Task: estimate the DFT-PBEsol result for barium calcium antimonide (BaCa2Sb2) (space group Cmc21) (using the BaCa2As2 cell parameters).
Answer: mean nearest-neighbor separation 3.032 Å and mean distance between the Sb site and its first-shell neighbors 3.116 Å

Q: What does DFT-PBE give for intermetallic KLaBi (space group I4/mmm) (shear strain of +6.75% between the [001] and [100] directions)?
A: The mean nearest-neighbor separation is 3.508 Å, the minimum first-shell distance around Bi is 3.382 Å and the distance from Bi to its farthest first-shell neighbor is 3.948 Å.

Q: What does DFT-PBEsol give for HfVTi2O8 (space group P2) (on the lattice of HfZrTi2O8)?
A: The mean nearest-neighbor separation is 1.917 Å and the average nearest-neighbor distance at the 6-coordinate V site is 1.977 Å.

Task: estimate the DFT-PBE result for ScN (scandium(III) nitride) (space group Fm-3m) (using the TiN cell parameters).
Answer: mean nearest-neighbor separation 2.126 Å and average nearest-neighbor distance at the 6-coordinate Sc site 2.126 Å

Q: What does DFT-r2SCAN give for silver aluminum indium telluride (Ag2AlInTe4) (space group I-4) ((001) biaxial strain, ε∥ = +1.6%, ε⊥ = 0)?
A: The mean nearest-neighbor separation is 2.725 Å, the minimum first-shell distance around Al is 2.658 Å and the distance from Al to its farthest first-shell neighbor is 2.658 Å.

Q: What does DFT-PBE give for Li2YB2C (space group I4/mmm) (using the YNi2B2C cell parameters)?
A: The mean nearest-neighbor separation is 1.832 Å and the average nearest-neighbor distance at the 4-coordinate Li site is 2.141 Å.

Q: What does DFT-PBEsol give for GaInPSb (space group R3m) ((0001) biaxial strain, ε∥ = -1.5%, ε⊥ = 0)?
A: The mean nearest-neighbor separation is 2.495 Å, the minimum first-shell distance around P is 2.347 Å and the distance from P to its farthest first-shell neighbor is 2.546 Å.

Q: What does DFT-PBEsol give for intermetallic ZnSnBi2 (space group R3m) (shear strain of +4.5% between the [11-20] and [0001] directions)?
A: The mean nearest-neighbor separation is 2.772 Å, the minimum first-shell distance around Zn is 2.674 Å and the distance from Zn to its farthest first-shell neighbor is 2.835 Å.